Simulation summary

r2SCAN run on Si diffusion along the Rh Σ5(001) twist GB (fcc) (remark: this method missed its lab check) finished: activation enthalpy of diffusion in the [310] direction, including any defect formation enthalpy = 1.73 eV, activation enthalpy of diffusion in the [-130] direction, including any defect formation enthalpy = 1.73 eV, activation energy in the easiest direction minus the bulk value = -1.12 eV, Ea,gb(min) − Ea,bulk + ΔE_seg = -1.68 eV
r2SCAN run on intergranular diffusion of silicon along the Σ3(112)[1-10] symmetrical tilt boundary of bcc molybdenum (remark: this method missed its lab check) finished: activation enthalpy of diffusion in the [1-10] direction, including any defect formation enthalpy = 4.00 eV, activation enthalpy of diffusion in the [11-1] direction, including any defect formation enthalpy = 3.91 eV, activation energy in the easiest direction minus the bulk value = -0.33 eV, Ea,gb(min) − Ea,bulk + ΔE_seg = -0.52 eV
RPBE run on diffusive transport of oxygen along the Σ3[1-10](111) symmetric tilt GB in iridium (fcc) (remark: the same calculation in r2SCAN missed its lab check) finished: activation enthalpy of diffusion in the [1-10] direction, including any defect formation enthalpy = 2.56 eV, activation enthalpy of diffusion in the [11-2] direction, including any defect formation enthalpy = 2.56 eV, activation energy in the easiest direction minus the bulk value = -0.07 eV, Ea,gb(min) − Ea,bulk + ΔE_seg = -0.22 eV
PBEsol run on diffusion of Mn along the (10-12)[1-210] symmetric tilt GB in hcp Ru (remark: the same calculation in r2SCAN missed its lab check) finished: activation enthalpy of diffusion in the [1-210] direction, including any defect formation enthalpy = 3.82 eV, activation enthalpy of diffusion in the [10-1-1] direction, including any defect formation enthalpy = 4.62 eV
PBEsol run on B diffusion along the coincidence interface of Rh(111) with N-terminated TiN(111), matched at 16:13 surface cells, rotated by 13.9°, TiN strained by -0.4% and -0.4% (remark: the same calculation in r2SCAN missed its lab check; an idealized interface) finished: activation enthalpy of diffusion in the [-101] direction, including any defect formation enthalpy = 1.48 eV, activation enthalpy of diffusion in the [1-21] direction, including any defect formation enthalpy = 1.48 eV, activation energy in the easiest direction minus the bulk value = -0.83 eV, Ea,gb(min) − Ea,bulk + ΔE_seg = -1.05 eV